Computed values

- RuNiGaMg [Pmmm]: DFT-PBEsol (remark: without LO-TO splitting) highest-frequency Γ mode without LO–TO splitting 379 cm⁻¹